Calculated properties

PBEsol gives SrZrSO6 (space group P312) ([11-20]–[0001] shear strain: +1.2%) a strain energy of 0.228 meV per atom and a shear stress component of 0.466 GPa.
DD-r2SCANH predicts that BaPbCdO2Cl2 (space group Cm) has a calculated energy gap of 4.95 eV.
r2SCAN predicts that Sr2GeO4 (space group I4/mmm) (+1% (001) biaxial strain) (remark: without LO-TO splitting) has a top zone-centre optical mode of 582 cm^-1.
r2SCAN gives Sr2PtH4 (space group I4/mmm) a formation energy from the elements of -0.71 eV/atom.
HISS predicts that Ni3Pd3In2Sn4 (space group Imm2) has a density of states within about 0.4 eV of the Fermi energy of 0.222 states/eV per atom and an alloy formation enthalpy from the P6/mmm parent compounds Ni3InSn2 and Pd3InSn2 of 29.98 meV per atom.
LC-ωPBE gives In4GeSb2Te (space group I-42m) a calculated minimum direct band gap of 4.242 eV.
r2SCAN predicts that V2Cu (space group P21/m) has a unit cell dimension a of 2.444 angstrom, a lattice constant b of 4.262 angstrom, a unit-cell edge length c of 7.275 angstrom, a density of 7.267 g/cc, a mean NN distance of 2.444 angstrom and a β (conventional cell) of 93.94 °.
PBEsol predicts that AlBN2 (space group Pmn21) (-1.5% (001) biaxial strain) has a strain energy of 7.121 meV per atom and a ⟨σ∥⟩ (tension positive) of -9.516 GPa.